First-principles data

At the r²SCAN level, Cl at the Σ17 (410)[001] symmetric tilt grain boundary in fcc Cu (most stable site, one solute atom per 0.79 nm²) shows a shortest Cl–Cu interatomic distance involving the solute of 2.24 Å, a Bader charge on the Cl solute atom of -0.61 e and a chlorine solute atomic volume from Voronoi analysis of 14.4 Å^3.
At the r²SCAN level, Cl at the Cu(001)/TiN(001) coincidence interface (lowest-energy site, one solute atom per 0.83 nm², 13:9 surface unit cell match, twist angle 33.7°, TiN strain 1.5% and 1.5%) (remark: an idealized interface, with no sites tried inside the TiN) shows a shortest Cl–Cu interatomic distance involving the solute of 2.43 Å, a shortest Cl–Ti interatomic distance involving the solute of 2.51 Å, a shortest Cl–N interatomic distance involving the solute of 2.91 Å, a Bader charge on the Cl solute atom of -0.67 e and a chlorine solute atomic volume from Voronoi analysis of 15.1 Å^3.